Computed values

## Rh_i in amorphous Al₂SiO₅, in the +2 charge state, mean over the most stable site of each cell
DFT (r2SCAN) results
remark: a learned potential made the glass
Bader charge on the Rh atom: 1.06 e
total magnetic moment: 1 μB